DFT results

Calculations on the (110) surface of SrAgO2 [C2/m] (20.0 Å film) with DFT (LDA) yield a theoretical band gap of 0.00 eV.

With r2SCAN+D3(BJ)-ATM+SOC, we obtain for a neutral vacant Ba site (Va(Ba)) (next to 5 Ag and 2 Ga) in GaAg3Ba4 [Pmm2] (32 atoms/cell) a density of states N(E) averaged over approximately EF ± 0.4 eV of 0.773 states/eV per atom.

Calculations on the (110) surface of half-Heusler LiZnAs [F-43m] (12.5 Å film) with DFT-HSE06 yield an E_surf of 0.54 J m⁻².

With DFT-r2SCAN, we obtain for a neutral Al vacancy in Ag3Al [P4/mmm] (32-atom cell) a density of states N(E) averaged over approximately EF ± 0.4 eV of 0.273 states/eV per atom.

With OFR2, we obtain for Pb substituting for Al in ScAgCuAl [F-43m] (1 in 8) a density of states N(E) averaged over approximately EF ± 0.4 eV of 0.364 states/eV per atom.

Calculations on Cd incorporated on the Ga sublattice (Cd(Ga)) in GaNb2C MAX phase [P6_3/mmc] (1/8 substitution) with DFT-r2SCAN yield a substitutional energy of 1.06 eV.

Calculations on the (010) surface of CuIn3 [P21/m] (15.8 Å film) with PET-MAD-S 1.6 (machine-learned potential) (remark: doubtful) yield an E_surf of 0.62 J m⁻².

With vdW-DF-cx, we obtain for a (110) slab of ZnCuNiRh [F-43m] (film thickness 8.2 Å) (remark: doubtful: the smearing may have much effect on the result) a magnetic moment per atom of 0.06 μB per atom.